Computed values

compound, space group, case, theory, atomic volume [Å3/atom]
Be2Zn4S2Te3Se, C2, -, r2SCAN meta-GGA, 22.4
tetragonal calcium cobalt manganese germanide (CaCoMnGe2), I-4m2, +1.5% equibiaxial strain in (001), r2SCAN meta-GGA, 18.0
rhombohedral KGaSbH, R3m, -, MACE-MPA-0+D3(BJ) (machine-learned potential), 24.4
trigonal Ta4Al2CN, P-3m1, -, r2SCAN meta-GGA, 14.0